{"compound": "AuRuY2C", "space_group": "P4/mmm, tetragonal", "method": "r2SCAN", "reflectance at a wavelength of 450 nm [%]": 51, "reflectance at a wavelength of 550 nm [%]": 44, "reflectance at a wavelength of 633 nm [%]": 49, "reflectance at a wavelength of 650 nm [%]": 50}
{"compound": "Sn8Au6Ba", "space_group": "R-3, rhombohedral", "method": "r2SCAN", "electron occupation of the 5p subshell per barium atom": 6.0, "mean energy of the filled barium 5p states measured from the Fermi level [eV]": -13.69, "electron occupation of the 5d subshell per gold atom": 9.6, "mean energy of the filled gold 5d states measured from the Fermi level [eV]": -4.99, "electron occupation of the 5s subshell per tin atom": 1.7, "mean energy of the filled tin 5s states measured from the Fermi level [eV]": -6.93}
{"compound": "PaKRb2S4", "space_group": "P2/m, monoclinic", "method": "r2SCAN+rVV10", "electric field gradient (EFG) Vzz at potassium nuclei [×10²¹ V/m²]": -2.00, "(Vxx − Vyy)/Vzz at the K site": 0.83, "unsigned quadrupole coupling constant (QCC) of K [MHz]": 2.91, "highest K NQR frequency [MHz]": 1.61, "electric field gradient (EFG) Vzz at protactinium nuclei [×10²¹ V/m²]": 30.5, "(Vxx − Vyy)/Vzz at the Pa site": 0.89}
{"compound": "La2BaF8", "space_group": "C2/m, monoclinic", "method": "r2SCAN", "calculated smallest direct band-gap energy Eg,dir [eV]": 7.34}
{"compound": "W2Y2O9", "space_group": "P-1, triclinic", "method": "r2SCAN", "mean Bader atomic volume of yttrium [Å³]": 12.3, "mean Bader atomic volume of tungsten [Å³]": 9.4, "mean Bader atomic volume of oxygen [Å³]": 13.0}
{"compound": "Bi3SnAu4Ba2", "space_group": "P-4m2, tetragonal", "method": "r2SCAN+rVV10", "enthalpy of formation [eV/atom]": -0.6}
{"compound": "C15H15NO", "space_group": "P21, monoclinic", "method": "r2SCAN+rVV10", "electron effective mass m* [m0]": 4.50}
{"compound": "Pt6IrFe2", "space_group": "Fmmm, orthorhombic", "method": "r2SCAN", "max. atomic-sphere spin moment ms [μ_B]": 3.48}